MS0 predicts that CHf<sub>2</sub>Mg [R3m, no. 160] has a density of states within about 0.4 eV of the Fermi level of 0.589 states/eV per atom.
rev-vdW-DF2 gives the D019 SnTi<sub>3</sub>(10-10) surface [P6<sub>3</sub>/mmc, no. 194] (slab thickness = 15.2 Å) (remark: doubtful: it includes the strain energy of another functional's geometry) a surface energy of 1.74 J/m2.
optB88-vdW predicts that Mo<sub>2</sub>Se<sub>3</sub>Te [C2/m, no. 12] has a volume of 22.9 Å³/atom.
LDA gives hexagonal ZrO [P-62m] a density of states within about 0.4 eV of the Fermi level of 0.115 states/eV per atom.
HISS+SOC predicts that the lithium cadmium borate(001) surface [P-1, no. 2] (slab thickness = 16.5 Å) has an ionization energy of 7.53 eV.
PBEsol predicts that the AlCo<sub>2</sub>Fe<sub>2</sub>(10-11) surface [R-3m, no. 166] (slab thickness = 9.9 Å) has a work function of 4.22 eV.
r²SCAN+SOC gives C<sub>5</sub>Mo<sub>2</sub>Ti<sub>3</sub> [C2/m, no. 12] a volume of 10.1 Å³/atom.
PBEsol predicts that a Se<sub>Cu</sub> center in 3R-CuLaO<sub>2</sub> (site fraction 1/8) (remark: doubtful: the result may have an error that comes from the set-up or the analysis) has a largest spin moment on one atom of 0.230 μB.